First-principles data

(111)-oriented cubic Rb2ReI6 surface in Fm-3m, cubic, 13.0 Å film
functional: TASK
remark: not the ground state
largest spin moment on one atom: 2.853 μB

Zr3GaN2 in P63/mmc, P substituting for N, 1 in 12
functional: PET-MAD-S 1.6 (machine-learned potential)
substitution energy: 2.4 eV

orthorhombic MgZrTiO5 in Cmc21, orthorhombic, N_O (site 5 of 5), 10% N
functional: DFT-PBEsol
net spin moment of the cell: 1 μB
largest spin moment on one atom: 0.607 μB

trigonal Na6Ag6Mn6Te11S in P31m, trigonal
functional: r2SCANh
remark: not the ground state
theoretical widest gap near the Fermi level: 1.337 eV
theoretical gap between filled and empty levels: 1.337 eV
largest spin moment on one atom: 4.625 μB

Nb2CoIrPb2 in P-4m2
functional: HISS
mean electron effective mass: 0.75 m_e

(100)-oriented tetragonal SmScSi surface in I4/mmm, tetragonal, 4.2 Å film
functional: DFT-PBEsol
surface energy: 1.1 J/m2

gamma-H4NI
functional: vdW-DF2
elastic constant C44: 4.95 GPa
Poisson's ratio (Hill average): 0.280

tetragonal NbRu2RhAl2 in P4mm, tetragonal, Ag_Ru (14-fold site), 1 in 8
functional: BEEF-vdW
density of states within about 0.4 eV of the Fermi level: 0.609 states/eV per atom

tetragonal BeZnSe2 in P-4m2, tetragonal, I_Se, 1 in 16
functional: PET-OMat-S (machine-learned potential)
substitution energy: 1.7 eV

(010)-oriented orthorhombic Mg2ZnO3 surface in Ama2, orthorhombic, 11.9 Å film
functional: HISS
theoretical smallest direct gap: 4.533 eV

cubic ZrIn6 in Fm-3m, cubic
functional: HSE12s
density of states within about 0.4 eV of the Fermi level: 0.481 states/eV per atom

rhombohedral RbCl3 in R-3m, rhombohedral
functional: DFT (LDA)
elastic constant C11: 13.84 GPa
elastic constant C12: 12.98 GPa
elastic constant C13: 11.59 GPa
elastic constant C33: 19.28 GPa